Calculated properties

reaction Ru(C2H5)Cp(CO)2* → RuCp(CO)2* + C2H5* on Ru(10-11) / rev-vdW-DF2 / magnitude of the imaginary vibrational wavenumber at the saddle point, slab kept rigid 332 1/cm / ZPE correction to the forward barrier -0.02 eV